First-principles data

According to DFT (PBEsol), a free-standing 2D crystal of InGaSe2 (lattice fixed to that of InGaS2) (remark: doubtful) has an ionization potential (IP) of 5.60 eV.

According to HSE06@PBE, a free-standing 2D crystal of SnBiSbS4 (remark: doubtful) has an ionization potential (IP) of 6.07 eV.

According to DFT (r2SCAN), a sheet of GaP has an ionization potential (IP) of 5.55 eV.

At the HSEsol level, a free-standing 2D crystal of TiSnF8 (ε_biax = -1% in plane) shows an ionization potential (IP) of 12.49 eV.